Computed values

Calculations on orthorhombic Al5 Ga2 Mg2 Sc1 (space group Cmmm, #65) with r²SCAN, from the optical spectrum yield a plasma energy of the free electrons of 5.98 eV.
Calculations on trigonal F2 N1 Sc2 (space group P3̄m1, #164) with r²SCAN+rVV10, from the optical spectrum yield a plasma energy of the free electrons of 4.04 eV.
Calculations on trigonal B1 Pd2 (space group P3̄m1, #164) (wavelength: 633, thickness: 10) with PBEsol, from the optical spectrum yield a plasma energy of the free electrons of 6.77 eV.
With r²SCAN, from the optical spectrum, we obtain for tetragonal F2 I4 Te1 (space group I4/mmm, #139) a plasma energy of the free electrons of 4.04 eV.
Calculations on CoSn (space group P6/mmm) with r²SCAN, from the optical spectrum yield a plasma energy of the free electrons of 4.40 eV.
Calculations on Hf6Cu8Be15 (space group Fm-3m) with r²SCAN, from the optical spectrum yield a plasma energy of the free electrons of 3.14 eV.
With r²SCAN, from the optical spectrum, we obtain for cubic Ba1 Bi1 O3 (space group Pm3̄m, #221) a plasma energy of the free electrons of 4.06 eV.
With r²SCAN, from the optical spectrum, we obtain for tetragonal Ac1 Sb1 Te1 (space group P4/nmm, #129) a plasma energy of the free electrons of 4.23 eV.
With r²SCAN, from the optical spectrum, we obtain for LiAu2Al (space group Fm-3m) (wavelength: 633, thickness: 10) a plasma energy of the free electrons of 8.70 eV.
With r²SCAN+rVV10, from the optical spectrum, we obtain for trigonal Zr₂CH₂ (space group P3̄m1, #164) a plasma energy of the free electrons of 4.36 eV.
With r²SCAN, from the optical spectrum, we obtain for Sc2RuHg (space group P4/mmm) a plasma energy of the free electrons of 5.38 eV.
With r²SCAN+rVV10, from the optical spectrum, we obtain for hexagonal Sr1 Zn5 (space group P6/mmm, #191) a plasma energy of the free electrons of 6.07 eV.
Calculations on hexagonal In1 Te1 (space group P6₃/mmc, #194) with r²SCAN+rVV10, from the optical spectrum yield a plasma energy of the free electrons of 4.85 eV.
With PBEsol, from the optical spectrum, we obtain for orthorhombic Cd2 Hg1 Li1 Mg2 (space group Pmma, #51) (wavelength: 250, thickness: 10) a plasma energy of the free electrons of 6.70 eV.
Calculations on Ag2IrI6 (space group R-3) with r²SCAN+rVV10, from the optical spectrum yield a plasma energy of the free electrons of 1.50 eV.
Calculations on monoclinic Hf2 Se4 Sr1 (space group P2/m, #10) with r²SCAN+rVV10, from the optical spectrum yield a plasma energy of the free electrons of 3.82 eV.